Within GAM, MoIrCo5Al in Amm2 is found to have a density of electronic states g(E) within roughly 0.2 eV on either side of the Fermi level of 1.372 states/eV per atom.

AgGa₃Sr in I4mm, No. 107 was studied in DFT-PBEsol, where its density of electronic states g(E) within roughly 0.2 eV on either side of the Fermi level equals 0.340 states/eV per atom, its modulus of rigidity (Hill average) equals 27.39 GPa, its E_VRH equals 71.30 GPa, its c11 equals 94.10 GPa, its c12 equals 27.48 GPa and its c13 equals 51.14 GPa.

BaO₆PPd in P312, No. 149 was studied in DFT-r2SCAN, where its modulus of rigidity (Hill average) equals 47.31 GPa, its E_VRH equals 125.0 GPa, its c11 equals 228.6 GPa, its c12 equals 110.6 GPa, its c13 equals 63.21 GPa and its c33 equals 155.4 GPa.

NbS₈WZr₂ in P3m1, No. 156 (at a pressure of 1 GPa) was studied in GFN1-xTB (tight binding), where its density of electronic states g(E) within roughly 0.4 eV on either side of the Fermi level equals 0.451 states/eV per atom.

Within DFT-PBEsol, TaNi7 in Fm-3m is found to have a density of electronic states g(E) within roughly 0.2 eV on either side of the Fermi level of 1.238 states/eV per atom, a degree of spin polarisation around EF of -30.61 % and a highest spin moment of any atom of 0.436 μB.

PtRuTa₂ in Cmmm, No. 65 was studied in DFT-r2SCAN, where its density of electronic states g(E) within roughly 0.4 eV on either side of the Fermi level equals 0.545 states/eV per atom.

CuInSSe in P1, No. 1 (ordered P1 structure with 58% unlike-atom pairs) was studied in DFT-PBEsol, where its total-energy difference E − E(ordered Cc) equals 29.38 meV atom⁻¹.

MoO₃Sr in Imma, No. 74 ((001) plane strained biaxially by +1.6%) was studied in HSE03, where its theoretical energy gap equals 0.00 eV.

Within DFT-HSE06, PPd₃Pt in C2/m, No. 12 is found to have a theoretical energy gap of 0.00 eV.

Mg6TiO8 in Fm-3m was studied in r²SCAN+rVV10, where its formation energy equals -3.08 eV per atom.

Within DFT-r2SCAN, CoGe2 in C2/m (+3% biaxial strain in the (001) plane, other dimensions held) is found to have a theoretical energy gap of 0.00 eV. Measurements on unstrained CoGe2 (phase not stated) find a band gap of 0 eV (metallic, no gap).

OSiTi₃ in Pm3̄m, No. 221 was studied in optB88-vdW, where its density of electronic states g(E) within roughly 0.2 eV on either side of the Fermi level equals 1.506 states/eV per atom.